Ni3Fe5AlCr3O15N [Cm], transition: Curie; HSE06 fit to orders; Curie temperature TC in the mean-field approximation (energy-mapping method, HSE06) 721 K; paramagnetic Curie temperature θp by energy-mapping analysis with HSE06 -702 K; magnon bandwidth from HSE06 energy mapping 134 meV
chromium vanadium oxide (CrV₃O₈) [No. 2], transition: Curie; HSE06 fit to orders; Curie temperature TC in the mean-field approximation (energy-mapping method, HSE06) 111 K; paramagnetic Curie temperature θp by energy-mapping analysis with HSE06 72 K; magnon bandwidth from HSE06 energy mapping 91 meV; spin stiffness D (HSE06, fit to magnetic orderings) 44 meV Å²
chromium titanium oxide (CrTiO₄) [No. 9], transition: Curie; HSE06 fit to orders; Curie temperature TC in the mean-field approximation (energy-mapping method, HSE06) 160 K; paramagnetic Curie temperature θp by energy-mapping analysis with HSE06 160 K; magnon bandwidth from HSE06 energy mapping 76 meV; spin stiffness D (HSE06, fit to magnetic orderings) 79 meV Å²